{"compound": "trigonal Ni2Al3", "space_group": "P-3m1, No. 164", "system": "D5₁₃ lattice, sheared in [-12-10] on (0001) with the cell free to relax all other stresses", "method": "r2SCAN", "remark": "the indices depend on the axes' setting, which may be turned 180° about c from the usual one", "lowest phonon frequency (over a small supercell's wavevectors without the translations, negative if imaginary, at 17.5% shear strain) [THz]": 3.78}
{"compound": "cubic table salt", "space_group": "Fm-3m, No. 225", "system": "pure shear stress on the (110) plane in the [1-10] direction", "method": "r2SCAN", "remark": "past the first instability in r2SCAN", "lowest phonon frequency (over a small supercell's wavevectors without the translations, negative if imaginary, at 14.9% shear strain) [THz]": -0.98, "lowest phonon frequency (over a small supercell's wavevectors without the translations, negative if imaginary, at 15.8% shear strain) [THz]": -1.40, "lowest phonon frequency (over a small supercell's wavevectors without the translations, negative if imaginary, at 18.4% shear strain) [THz]": -2.08}
{"compound": "cubic platinum dialuminide", "space_group": "Fm-3m, No. 225", "system": "cubic fluorite phase, [110] tensile loading, zero lateral and shear stresses", "method": "r2SCAN", "remark": "past the first instability in r2SCAN", "lowest phonon frequency (over a small supercell's wavevectors without the translations, negative if imaginary, at 17.5% tensile strain) [THz]": -0.58}
{"compound": "cubic scandium trialuminide", "space_group": "Pm-3m, No. 221", "system": "L12 structure, equal triaxial tension", "method": "r2SCAN", "lowest phonon frequency (over a small supercell's wavevectors without the translations, negative if imaginary, at 8% mean linear strain) [THz]": 2.83, "lowest phonon frequency (over a small supercell's wavevectors without the translations, negative if imaginary, at 10% mean linear strain) [THz]": 1.90}
{"compound": "hexagonal dipalladium silicide", "space_group": "P-62m, No. 189", "system": "Fe2P structure, sheared on the (01-10) plane in the [0001] direction, all other stresses zero", "method": "r2SCAN", "remark": "past the first instability in r2SCAN", "lowest phonon frequency (of the zone-centre optical modes, negative if imaginary, at 10.5% shear strain) [THz]": 0.70, "lowest phonon frequency (of the zone-centre optical modes, negative if imaginary, at 15.8% shear strain) [THz]": -0.42}
{"compound": "hexagonal niobium disilicide", "space_group": "P6222, No. 180", "system": "C40 structure, (11-20)[0001] shear, all other stress components relaxed", "method": "r2SCAN", "remark": "past the first instability in r2SCAN", "lowest phonon frequency (of the zone-centre optical modes, negative if imaginary, at 21% shear strain) [THz]": 2.46}
{"compound": "cubic wolfram", "space_group": "Pm-3n, No. 223", "system": "A15 phase, under uniaxial tensile stress along [100]", "method": "r2SCAN", "lowest phonon frequency (over a small supercell's wavevectors without the translations, negative if imaginary, at 10% tensile strain) [THz]": 1.63, "lowest phonon frequency (over a small supercell's wavevectors without the translations, negative if imaginary, at 12.5% tensile strain) [THz]": 0.84}
{"compound": "cubic strontium difluoride", "space_group": "Fm-3m, No. 225", "system": "cubic fluorite phase, [110] tensile loading, zero lateral and shear stresses", "method": "r2SCAN", "lowest phonon frequency (over a small supercell's wavevectors without the translations, negative if imaginary, at 12.5% tensile strain) [THz]": 1.44}
{"compound": "hexagonal zinc(II) oxide", "space_group": "P63mc, No. 186", "system": "wurtzite-type, stretched along [2-1-13] with transverse and shear stresses relaxed to zero", "method": "r2SCAN", "lowest phonon frequency (over a small supercell's wavevectors without the translations, negative if imaginary, at 17.5% tensile strain) [THz]": 1.62}
{"compound": "cubic CuBe", "space_group": "Pm-3m, No. 221", "system": "pure shear stress on the (112) plane in the [-1-11] direction", "method": "r2SCAN", "remark": "the structure may change to another form before the highest stress", "lowest phonon frequency (over a small supercell's wavevectors without the translations, negative if imaginary, at 28% shear strain) [THz]": 0.89}
{"compound": "tetragonal niobium trialuminide", "space_group": "I4/mmm, No. 139", "system": "D022 lattice held at a constant hydrostatic pressure of 4 GPa and strained in tension along [001], other stresses relaxed, stress and strain counted from the state at pressure", "method": "r2SCAN", "remark": "past the first instability in r2SCAN", "lowest phonon frequency (over a small supercell's wavevectors without the translations, negative if imaginary, at 17.5% tensile strain) [THz]": -0.86, "lowest phonon frequency (over a small supercell's wavevectors without the translations, negative if imaginary, at 20% tensile strain) [THz]": -2.34, "lowest phonon frequency (over a small supercell's wavevectors without the translations, negative if imaginary, at 22.5% tensile strain) [THz]": -3.25}
{"compound": "TaAl3", "space_group": "I4/mmm", "system": "D022 structure, under a constant hydrostatic pressure of 4 GPa, in shear on (001) along [010], other stresses relaxed, stress and strain counted from the hydrostatic state", "method": "r2SCAN", "lowest phonon frequency (over a small supercell's wavevectors without the translations, negative if imaginary, at 14% shear strain) [THz]": 2.83, "lowest phonon frequency (over a small supercell's wavevectors without the translations, negative if imaginary, at 21% shear strain) [THz]": 0.92}
{"compound": "cubic CuZn", "space_group": "Pm-3m, No. 221", "system": "pure shear stress on the (110) plane in the [1-11] direction", "method": "r2SCAN", "lowest phonon frequency (over a small supercell's wavevectors without the translations, negative if imaginary, at 5.2% shear strain) [THz]": 0.16}